First-principles data

## Cu: the Cu(111) surface with 1 F and 2 S added, structure 42935e
DFT (r2SCAN) results
energy from the start: -0.32 eV

## Ir(111) at +1.5% strain, 400 °C
RPBE energies in a Boltzmann average over cells with 0 to 3 CO results
CO coverage: 0.23 ML

## RbNaHfF₆ (space group P1̄, #2)
DFT (LDA) results
net moment: 0.00 μB/atom

## half-Heusler MgPdSb (space group F4̄3m, #216)
DFT (r2SCAN) results
energy of formation: -0.67 eV/atom

## Mg₄Te₃Se (space group P4̄m2, #115)
r2SCAN+rVV10 results
density: 3.70 g/cm³
energy above competing phases: 19 meV/atom
cohesive energy: 3.31 eV/atom

## LaAgTiO₄ (space group P4/nmm, #129)
DFT (r2SCAN) results
energy of formation: -2.81 eV/atom

## Ba₃Pt₂ (0001) surface (space group P3̄m1, #164)
r2SCAN+rVV10 results
surface energy: 0.29 J/m2

## Er3Pt2 (space group P-3m1), (0001) surface
DFT (r2SCAN) results
work function: 2.51 eV

## LiBeN (001) surface (space group P4/nmm, #129)
DFT (r2SCAN) results
surface energy: 0.83 J/m2

## Ga in Si(001) at −1.5% strain under Br at Δμ = −0.55 eV
r2SCAN results
surface energy: 0.918 J/m²
clearing potential: -1.05 eV
mean surface stress: 0.00138 N/m
distance to a phase boundary: 0.48 eV

## Zr3Mo2Ga4 (space group P63/mcm), (11-22) surface
DFT (r2SCAN) results
surface energy: 1.97 J/m2

## Pr₂Co₂B₂Br (space group I4/mmm, #139)
DFT (r2SCAN) results
energy of formation: -0.74 eV/atom

## PbCd₂TiO₆ (0001) surface (space group R3, #146)
r2SCAN+rVV10 results
semilocal ionisation energy: 6.19 eV
semilocal electron affinity: 4.67 eV

## Y₃AsO₆ (space group P1̄, #2)
r2SCAN+rVV10 results
net moment: 0.00 μB/atom

## YBi₃(AsO₄)₄ (space group P1, #1)
DFT (r2SCAN) results
net moment: 0.00 μB/atom

## GaSb with Zn impurities at 10^19.3 cm⁻³, grown at 600 °C under conditions corresponding to 0.5 on a scale from anion-poor (0) to anion-rich (1)
r2SCAN results
remark: in holes, at the solubility limit
log10 of the doping limit per cm³: 20.66